First-principles data

HISS predicts that a (110)-oriented orthorhombic Mo2C surface (11.1 Å thick film) has a density of electronic states g(E) within roughly 0.2 eV on either side of the Fermi level of 0.406 states/eV per atom. DFT (r2SCAN) predicts that Ag4Hg2SiGeSe4Te4 (C2) has a mean atomic volume of 29.1 A^3/atom. WC predicts that Rh3Al4 (R-3m, rhombohedral) has a density of electronic states g(E) within roughly 0.2 eV on either side of the Fermi level of 0.476 states/eV per atom. r2SCAN+SOC gives a neutral antimony monovacancy in Ti5In2Sb (I4/mmm, tetragonal) (vs. pure elements, 32 atoms/cell) (remark: doubtful: it includes the strain energy of another functional's geometry) a defect formation enthalpy ΔH_f of 5.19 eV. HSE06+D3(BJ) predicts that a neutral sulfur antisite on the molybdenum site in WMo2SnS8 (P-6m2, hexagonal) (vs. pure elements, 48 atoms/cell) (remark: doubtful: it includes the strain energy of another functional's geometry) has a defect formation enthalpy ΔH_f of 6.61 eV. hybrid DFT (HSE06) predicts that germanium incorporated on the ruthenium sublattice in Ru2Al3 (I4/mmm, tetragonal) (1/10 substitution) has a density of electronic states g(E) within roughly 0.4 eV on either side of the Fermi level of 0.234 states/eV per atom. Experimentally, LuFeO3 (Pnma) has a saturation moment per atom of 0.0108 μB (orthoferrite, in a saturating field, weak ferromagnetic moment of canted antiferromagnet). HSE12s predicts that orthorhombic LuFeO3 (Pnma, orthorhombic) has a magnetic moment of 1.00 μ_B/atom. DFT (r2SCAN) predicts that the (111) surface of L12 TiAl3 (Pm-3m) (6.8 Å film) has a surface energy per unit area of 1.19 J/m². DFT (PBEsol) predicts that TiNb2Ru3 (P4/mmm) has a calculated band gap E_g of 0.00 eV. r2SCAN+rVV10 predicts that a (110)-oriented NbPd surface (P4/mmm, tetragonal) (7.9 Å thick film) has a work function Φ of 4.34 eV. HISS predicts that the (100) surface of K2NaNbSe4 (I-42m) (4.0 Å film) has a calculated lowest direct bandgap of 3.086 eV. DFT (PBEsol) gives V7Ge (I4/mmm, tetragonal) an elastic modulus C33 of 268.9 GPa, an elastic modulus C44 of 46.91 GPa, a Poisson's ratio (Voigt–Reuss–Hill average) of 0.373, a longitudinal sound speed in the polycrystalline material of 6.264 km s⁻¹, a shear sound speed (polycrystalline) of 2.822 km s⁻¹ and a Debye temperature Θ_D from the average sound velocity of 402.2 K. DFT (r2SCAN) gives AgNO3 (P2_12_12, orthorhombic) an a of 3.885 Å, a unit-cell edge length b of 6.469 Å and a length of lattice vector c of 5.237 Å. DFT (r2SCAN) gives BaInP (Pnma, orthorhombic) an E_form of -0.95 eV atom⁻¹. optB88-vdW gives a neutral hafnium monovacancy in HfTiSe3Te (Pm, monoclinic) (vs. pure elements, 24 atoms/cell) (remark: doubtful: it includes the strain energy of another functional's geometry) a defect formation enthalpy ΔH_f of 5.32 eV. DFT (PBEsol) predicts that a (001)-oriented V2TiMoO8 surface (Immm, orthorhombic) (9.8 Å thick film) has a density of electronic states g(E) within roughly 0.2 eV on either side of the Fermi level of 0.488 states/eV per atom, a degree of spin polarisation around E_F of 31.65 % and a largest on-site spin moment of 1.211 μB. DFT (r2SCAN) predicts that a (100)-oriented Zr6MoRh surface (I4/mmm, tetragonal) (4.6 Å thick film) has a surface energy per unit area of 1.58 J/m². DFT (r2SCAN) predicts that a neutral copper monovacancy (5-fold site) in Sr2AgCu3P4 (P-4m2, tetragonal) (30-atom host supercell) has an average outward movement of the atoms coordinating the defect site of 0.185 Å and a largest atomic shift in the host crystal of 0.241 Å. DFT (r2SCAN) predicts that a neutral carbon self-interstitial in Ti2CGe MAX phase (32-atom host supercell) has a largest atomic shift in the host crystal of 0.132 Å. DFT (r2SCAN) gives a (010)-oriented K3LaF6 surface (C2/m, monoclinic) (10.0 Å thick film) a VBM depth below vacuum of 7.67 eV. r2SCAN+SOC gives Y2Rh3Cu (R-3m, rhombohedral) (remark: doubtful: it includes the strain energy of another functional's geometry) an E_form of -0.67 eV atom⁻¹. DFT-LDA gives gold incorporated on the palladium sublattice (4-fold site) in Pd2Si (P31m, trigonal) (1/18 substitution) (remark: doubtful: it includes the strain energy of another functional's geometry) a substitutional energy of 1.11 eV. PET-OMat-S (machine-learned potential) predicts that a (11-20)-oriented MoRu2Co surface (P-6m2, hexagonal) (5.4 Å thick film) has a surface energy per unit area of 2.57 J/m². DFT (r2SCAN) gives a (100)-oriented MgSeO4 surface (I-4, tetragonal) (5.4 Å thick film) an electron affinity χ of 3.93 eV.